DFT results

HSE06 predicts that ZnZr(SO4)3 (space group R3c) has a calculated direct gap E$_{g}$^dir of 5.93 eV and a calculated band-gap energy (incl. SOC) of 5.91 eV.
r²SCAN predicts that HfZrAs2Te2 (space group Imm2) has a volume-normalised absorption cross-section of a small spherical particle in water over 400–700 nm of 10 μm²/μm³ and a volume-normalised absorption cross-section of a small spherical particle in water over 700–1350 nm of 5.2 μm²/μm³.
r²SCAN+rVV10 predicts that Cu$_{3}$Ga$_{3}$Te$_{4}$Se$_{2}$ (space group Cc) has an electron effective mass of 0.10 m_e.
r²SCAN+U+rVV10 gives MgV$_{6}$O$_{5}$F$_{19}$ (space group P1) a volume of 12.4 Å3/atom.
r²SCAN+rVV10 gives Eu3S6U (space group R-3) a principal EFG component V$_{zz}$ at the Eu site of -7.09 ×10²¹ V/m², a (V$_{xx}$ − V$_{yy}$)/V$_{zz}$ at the Eu site of 0.06, a magnitude of the Eu quadrupole coupling constant of 155 MHz and a highest pure quadrupole resonance frequency of europium of 46.4 MHz.
r²SCAN+rVV10 gives C11H7N5 (space group Cc) a formation energy per atom of 0.11 eV/atom.
r²SCAN predicts that CrSnSeF$_{2}$ (space group P4/mmm) has a log-log slope of magnetic moment versus volume of 0.02 and a bulk modulus of 54.5 GPa.
r²SCAN gives Y$_{4}$IrAg$_{3}$ (space group P4/mmm) a Drude plasma frequency of 4.95 eV, a Fermi velocity v$_{F}$ (rms) of 5.57 ×10⁵ m/s, a product of electrical resistivity ρ and carrier mean free path λ of 12.1 ×10⁻¹⁶ Ω m², a minimum plasma energy ħω_p of 4.82 eV, a max. plasma freq. of 5.01 eV and a product of resistivity and electron mean free path along the most favourable axis of 11.3 ×10⁻¹⁶ Ω m².